Calculated properties

Crystal & Symmetry & Functional & net magnetization [μB per atom] \\
\hline
Sc2N & R-3m & DFT-r2SCAN & 0.00 \\
ZrSc2YN4 & R3m & DFT-r2SCAN & 0.00 \\
alpha-NaFeO2-type HfSrN2 & - & DFT-HSE06 & 0.00 \\
Mo3BaTe3 & P63/m & DFT-r2SCAN & 0.00 \\